| Formula | Space group | System | Theory | Remark | Result |
|---|---|---|---|---|---|
| H at an interstitial site in amorphous In-Zn oxide (In:Zn = 1:3 at. ratio) | - | - | r2SCAN + transition-state theory | a learned potential made the glass; the activation energy is too high, to judge by measurements | SD over samples of the activation energy for defect diffusion (charge +1, 100–400 °C) 0.21 eV |
| H2O adsorbed on Al-terminated RuAl(100) | - | - | rev-vdW-DF2 | this method missed its lab check on binding energies | Gibbs adsorption energy within the harmonic approximation at 200 °C and 10 Pa 0.50 eV; Gibbs adsorption energy within the harmonic approximation at 300 °C and 10 Pa 0.72 eV; Gibbs adsorption energy within the harmonic approximation at 400 °C and 10 Pa 0.93 eV |
| gaseous ZnEt(OtBu) | - | name: (tert-butoxo)(ethyl)zinc | ωB97M-V without VV10//ωB97X-D3(BJ) | - | permanent dipole moment 1.35 D |
| the aqueous cleavage of the Si-N bond of Si(NHSiH3)2(NH2)-NH2 (a cluster model of silicon nitride) by acid hydrolysis with H3O⁺ | - | 3 further explicit waters, etchant at 1 mol/L, associative path | PBE0-D3(BJ)/SMD//B3LYP-D4 | this method missed its lab check; in ωB97M-V/SMD it lies below a neighboring minimum, so is no barrier from that side | Gibbs free energy of the second transition state (H transfer) relative to the separated reactants at 25 °C -11.0 kJ/mol |
| initial intermediate in the aqueous H₃PO₄-mediated hydrolysis of the Si-N linkage in Si(NHSiH₃)₂(NH₂)-NH₂ (a molecular model of silicon nitride) | - | 3 further explicit waters, etchant at 1 mol/L, associative path; at this point: adduct | ωB97M-V/SMD//B3LYP-D4 | - | Si(central)–N(leaving) Wiberg index 0.77; IAO charge on the central Si atom 1.71 e; net atomic charge of the leaving N from IAO population analysis -1.00 e; Si-O Wiberg bond order (new bond) 0.47 |
| 4H-SiC | P63mc | Ti on Si's site next to a vacancy of Si, 4H polytype, charge -3, spin 1/2, on the hexagonal site of Si and the quasi-cubic site of Si, about C1 symmetry | HSE06 | - | total spin-up minus spin-down population of the C atoms 0.95 electrons; total spin-up minus spin-down population of the Si atoms 0.04 electrons; total spin-up minus spin-down population of the Ti atoms 0.01 electrons |
| a-In₂O₃ | - | reaction In-O + H2O → In-OH + H-O of one molecule with one In-O bond, at one 2.23 Å bond picked as typical, with the attacked In bonded to 6 O, and the leaving O to 4 In at angles of 101°, 103° and 114° to the bond | rev-vdW-DF2 on r2SCAN+rVV10 geometries | barely checked against measurements; a learned potential made the glass; other bonds change too; probably about 0.2 eV too low, to judge by coupled cluster on molecules; the search is unsure in glasses with a metal; includes the molecule's move from another atom, where it may react more easily | E_act with respect to the molecule's most favorable state next to the bond 1.22 eV |
| Sn_5 cluster adsorbed on the α-cristobalite SiO₂(101) surface at a coverage of 4.9 single silanols/nm² | - | lowest form found, unreacted with the surface | rev-vdW-DF2 | the same calculation in r2SCAN+rVV10 missed its lab check; the program warned about an electronic state | cohesive energy per atom of the adsorbed cluster, including its bonding to the surface, vs. free atoms (positive = bound) 2.59 eV |
| reaction SiF* + H* → HF* + Si* on Si-terminated C49-TiSi2(021) (axes a < c < b) | - | - | harmonic transition-state theory on RPBE//rev-vdW-DF2 | - | log10(k_f/s⁻¹) at 200 °C, per site at unit coverages -9.2; log10(k_f/s⁻¹) at 300 °C, per site at unit coverages -5.3; log10(k_f/s⁻¹) at 400 °C, per site at unit coverages -2.5; log10 k_b (s⁻¹ per site, unit coverages) at 300 °C 7.2 |
| amorphous InGaZnO₄ cooled from the melt at 270 K/ps | - | In atom (bonded to 6 O; 3.22 Å from the defect) at an O vacancy holding one H (charge -1; as H on metal; the missing O was bonded to 1 In, 1 Ga and 1 Zn; nearest metals Zn at 1.5 Å, Ga at 2.0 Å, In at 2.8 Å, In at 3.2 Å and Ga at 3.3 Å) | r2SCAN | not checked against measurements; a learned potential made the glass; it may ionize in a larger cell; metals trap two of the electrons, and in HSE06 such forms are almost never as stable as charge +1; without the cell's charged background, about 0.2 eV higher per unit of positive charge; with the core hole its sign may differ | initial-state In 1s core-level shift (CLS) from the mean In binding energy in the defect-free film 0.06 eV; change in the atom's initial-state In 1s binding energy on introducing the defect 0.04 eV |
| the reactant complex of the gas-phase ligand exchange Mo(N(CH3)2)4 + Al(CH3)2Cl → Mo(N(CH3)2)3Cl + Al(N(CH3)2)(CH3)2 | - | singlet | PBE0-D3(BJ)//ωB97X-D3(BJ) (ωB97X-V for some structures) | not checked against measurements | H(298 K) − ΣH(free reactants, 298 K) -122.5 kJ/mol |
| Zn-Ge co-doped wurtzite AlN with 16.7% Zn and 16.7% Ge on the cation sites | - | stress-free, one quasi-random Al32Zn8Ge8N48 cell | r2SCAN+rVV10 | - | V per cation 21.44 Å3; c/a 1.617; average internal cell parameter u, in units of c 0.3787 |